Computed values

crystal	symmetry	case	functional	P-N bond distance at the defect site [Å]
ZrSiO<sub>4</sub>	I4<sub>1</sub>/amd	P atom occupying a Si lattice site paired with a N atom occupying an O lattice site, charge state -2, Cs symmetry	HSE06 at r²SCAN's lattice	1.570